{"compound": "TlPd5Se", "space_group": "P4/mmm, no. 123", "method": "r2SCAN meta-GGA", "net moment [μB/atom]": 0.0}
{"compound": "Tl2Po2O5", "space_group": "I-4m2, no. 119", "method": "r2SCAN, of the electrons alone, at long wavelengths", "birefringence": 0.180, "refractive index": 2.570}
{"compound": "HgCuLuSe3", "space_group": "R3m, no. 160", "method": "DFT (PBE)", "density [g/cm³]": 7.40, "energy above competing phases [meV/atom]": 45, "cohesive energy [eV/atom]": 3.43}
{"compound": "AlLi8N", "space_group": "P3m1, no. 156", "method": "r2SCAN meta-GGA", "share of sunlight that a flat surface absorbs [%]": 16, "plasmonic quality −ε1/ε2 at 800 nm": 5.88, "reflectance at 800 nm [%]": 92, "transmittance of daylight through a film 10 nm thick [%]": 76, "contrast of the reflectance between polarisations at 800 nm [points]": 3, "ratio of the second-greatest to the greatest of the three principal plasma energies": 1}